Computed values

Formula; Symmetry; Functional; Result
K2NpS3; C2/m; r²SCAN+rVV10 shifted to the HSE06 gap; "static refractive index n(0) 2.13; ion-clamped dielectric constant 4.53; refractive index at 589 nm 2.26; long-wavelength birefringence 0.156; birefringence at 589 nm 0.256; lowest photon energy with direct absorption coefficient α_dir ≥ 1 μm⁻¹ 2.63 eV"
Hf2As; Pnnm; r²SCAN; g(EF) 0.51 per eV per atom
Cu6IrZn10; No. 162; r²SCAN; "Vzz at the Cu nucleus -3.31 ×10²¹ V/m²; η of the EFG at Cu 0.36; magnitude of the Cu quadrupole coupling constant 17.6 MHz; highest Cu NQR frequency 9.00 MHz"
BBa3Br3O3; No. 2; r²SCAN+rVV10 shifted to the HSE06 gap; "lowest photon energy with direct absorption coefficient α_dir ≥ 1 μm⁻¹ 6.00 eV; computed blueshift of the absorption onset from the bandgap 0.50 eV; lowest photon energy with direct absorption coefficient α_dir ≥ 10 μm⁻¹ 6.49 eV; α at 589 nm (direct transitions only) 0.00 per μm; theoretical maximum power conversion efficiency of a 0.5 μm thick solar cell from direct absorption 0.0 %"
NaS4SrTa; No. 11; r²SCAN+rVV10; "hull distance 24 meV/atom; cohesive energy Ec 4.97 eV/atom; density 3.94 g/cc; SOC-corrected formation energy -1.576 eV/atom"
Au2Cu2In; No. 12; r²SCAN; formation energy from the elements -0.07 eV/atom
Co4IrTi5; No. 123; r²SCAN; formation energy from the elements -0.52 eV/atom
Cs2F6RbZn; No. 225; r²SCAN; "ε2^inter(0.5 eV) 0.00; ε2^inter(0.75 eV) 0.00; ε2^inter(1 eV) 0.17; ε2^inter(1.25 eV) 1.5; ε2^inter(1.5 eV) 0.49; ε2^inter(2 eV) 0.00"
Ir2Ni; No. 63; r²SCAN; "unscreened plasma frequency 4.25 eV; rms band velocity at the Fermi level 2.84 ×10⁵ m/s; figure of merit ρ0λ 8.54 ×10⁻¹⁶ Ω m²; smallest intraband plasma frequency 3.78 eV; maximum plasma frequency 4.88 eV; figure of merit ρλ along the optimal transport axis 6.28 ×10⁻¹⁶ Ω m²"
B4CuLu2O10; No. 14; r²SCAN shifted to the HSE06 gap; "nb(589 nm) 1.80; index of refraction at 589 nm along a principal axis tilted 16° from a 1.84; principal refractive index at 589 nm (axis inclined 16° to c) 1.86"
Al2F2O4Sn; No. 62; r²SCAN; "average QTAIM atomic volume of Al 3.2 Å^3; average QTAIM atomic volume of Sn 12.4 Å^3; average QTAIM atomic volume of O 13.8 Å^3; average QTAIM atomic volume of F 13.5 Å^3"
Cl6CsMo; No. 160; r²SCAN+U+rVV10; "average QTAIM atomic volume of Cs 34.4 Å^3; average QTAIM atomic volume of Mo 11.2 Å^3; average QTAIM atomic volume of Cl 31.1 Å^3"
Mn2Nb2O7; No. 12; r²SCAN+U; net magnetization 0.00 μ_B/atom
Ba2O7Ta2; No. 74; r²SCAN; "electron m* (∥ b) 0.59 m0; me* along a 0.80 m0; electron effective mass along the c axis 0.98 m0"
Sc2Pd5Zn; Pbam; r²SCAN; "dNN(Pd–Zn) 2.64 Å; dNN(Sc–Pd) 2.74 Å"
Co2Ge3O8; No. 12; HSE06; max. abs. magnetic moment per Co atom (within atomic spheres) 2.57 Bohr magnetons